## intermetallic Nb₆VPd (I4/mmm), (100) surface plane, 11.4 Å film
DFT-r2SCAN results
density of states within about 0.2 eV of the Fermi level: 1.033 states/eV per atom

## Rb2AgCoCl6 (P-3m1), (10-10) surface, 11.8 Å film
DFT-PBEsol results
surface energy: 0.1 J/m²